Simulation summary

Crystal & Symmetry & Functional & Density of states within about 0.4 eV of the Fermi level [states/eV per atom] \\
\hline
NiAuSn4 & P4/mmm, No. 123 & BLYP & 0.565 \\